[DFT-HSE06] CaGe2O5 in P-1, no. 2: calculated band gap Eg = 4.61 eV
[DFT-HSE06] Zn3Ga2GeSe4S4 in P-4, no. 81: calculated band gap Eg = 2.15 eV